Computed values

Calculations on a Zn atom (bonded to 4 O; 2.61 Å from the defect) at an O vacancy (charge 0; the missing O was bonded to 1 In, 1 Ga and 1 Zn; nearest metals Zn at 1.6 Å, Ga at 1.8 Å, In at 2.5 Å, Zn at 2.6 Å and In at 3.1 Å) in amorphous InGaZnO4 with a low mass density of 5.24 g cm⁻³ with r²SCAN (remark: not checked against measurements; a learned potential made the glass; with the core hole its sign may differ) yield a Zn 1s binding energy shift without final-state effects, relative to the Zn average in the defect-free film of -0.48 eV and an initial-state contribution to the Zn 1s binding energy shift, referenced to the same atom with no defect present of -0.53 eV.